Calculated properties

Q: What does r2SCAN give for CrTcAl2 (Fm-3m, No. 225)?
A: The shear modulus μ is 80 GPa and the modulus of elasticity is 205 GPa.

Q: What does r2SCAN give for TaRuP (Pnma)?
A: The shear modulus μ is 126 GPa and the modulus of elasticity is 330 GPa.

Q: What does r2SCAN+rVV10 give for RbAs (P2_12_12_1, No. 19)?
A: The shear modulus μ is 8 GPa and the modulus of elasticity is 22 GPa.

Task: estimate the r2SCAN result for Cu2ZrCl6 (R-3, No. 148).
Answer: shear modulus μ 9 GPa and modulus of elasticity 23 GPa

Q: What does r2SCAN+rVV10 give for GdBi3O4Cl4 (Pmm2, No. 25)?
A: The shear modulus μ is 36 GPa and the modulus of elasticity is 89 GPa.

Task: estimate the r2SCAN result for V6Ge2C (C2/m, No. 12).
Answer: shear modulus μ 95 GPa and modulus of elasticity 246 GPa

Task: estimate the PBE result for CrNiP8 (P-31c).
Answer: shear modulus μ 99 GPa and modulus of elasticity 235 GPa

Q: What does PBE give for GdMgPd2 (Fm-3m, No. 225)?
A: The shear modulus μ is 18.8 GPa and the modulus of elasticity is 52 GPa.

Task: estimate the PBE result for LaAu2 (P6/mmm).
Answer: shear modulus μ 14 GPa and modulus of elasticity 41 GPa

Task: estimate the r2SCAN+rVV10 result for Tl2HgSe4 (I-4).
Answer: shear modulus μ 14 GPa and modulus of elasticity 36 GPa

Q: What does r2SCAN give for EuCo2P2 (I4/mmm)?
A: The shear modulus μ is 49 GPa.

Task: estimate the r2SCAN result for Ra2CeO4 (I4/mmm, No. 139).
Answer: shear modulus μ 38 GPa and modulus of elasticity 101 GPa

Q: What does r2SCAN give for LiAuGa (P-62m, No. 189)?
A: The shear modulus μ is 26 GPa and the modulus of elasticity is 70 GPa.

Task: estimate the r2SCAN result for LiCrSi2O6 pyroxene (C2/c, No. 15).
Answer: shear modulus μ 78 GPa and modulus of elasticity 197 GPa

Task: estimate the r2SCAN result for cubic Laves phase GdNi2.
Answer: shear modulus μ 48.6 GPa and modulus of elasticity 129 GPa

Task: estimate the r2SCAN+rVV10 result for RbFe2Cl2F5 (I4/mmm, No. 139).
Answer: shear modulus μ 22 GPa and modulus of elasticity 54 GPa

Task: estimate the r2SCAN result for Pt4B3 (C2/m, No. 12).
Answer: shear modulus μ 57.1 GPa and modulus of elasticity 160 GPa

Q: What does r2SCAN give for WIrSi (Pnma)?
A: The shear modulus μ is 110 GPa and the modulus of elasticity is 292 GPa.

Q: What does r2SCAN+rVV10 give for In2Po2Te (R3m)?
A: The shear modulus μ is 10 GPa and the modulus of elasticity is 27 GPa.

Task: estimate the r2SCAN+U result for Y3Fe2Al3O12 garnet.
Answer: shear modulus μ 95 GPa and modulus of elasticity 243 GPa

Task: estimate the r2SCAN+rVV10 result for CsCuNpTe3 (Cmcm).
Answer: shear modulus μ 16 GPa and modulus of elasticity 39 GPa

Q: What does r2SCAN+rVV10 give for BiB3O6 (C2, No. 5)?
A: The shear modulus μ is 38 GPa and the modulus of elasticity is 93 GPa.

Task: estimate the PBE result for Ti3Ni7Al5 (R3m).
Answer: shear modulus μ 53.9 GPa and modulus of elasticity 144 GPa

Q: What does r2SCAN give for LaZnSi (I4_1md, No. 109)?
A: The shear modulus μ is 57 GPa and the modulus of elasticity is 139 GPa.

Task: estimate the r2SCAN+rVV10 result for AgSbTe2 (R-3m, No. 166).
Answer: shear modulus μ 21 GPa and modulus of elasticity 56 GPa

Task: estimate the r2SCAN result for LiInH4 (I-4, No. 82).
Answer: shear modulus μ 2.4 GPa and modulus of elasticity 6 GPa

Task: estimate the r2SCAN result for Na4SiSe4 (I-42m).
Answer: shear modulus μ 7 GPa and modulus of elasticity 20 GPa

Task: estimate the PBE result for C3N4 (I-42m).
Answer: shear modulus μ 345 GPa and modulus of elasticity 790 GPa

Task: estimate the r2SCAN+rVV10 result for K2AgAs (Cmcm, No. 63).
Answer: shear modulus μ 13 GPa and modulus of elasticity 33 GPa

Task: estimate the r2SCAN+U result for Li2FeGaO4 (P2/m, No. 10).
Answer: shear modulus μ 82 GPa and modulus of elasticity 205 GPa

Q: What does r2SCAN give for TaRe2B6 (Cmcm, No. 63)?
A: The shear modulus μ is 267.2 GPa and the modulus of elasticity is 628 GPa.

Task: estimate the r2SCAN result for VCoB2 (Amm2).
Answer: shear modulus μ 181 GPa and modulus of elasticity 440 GPa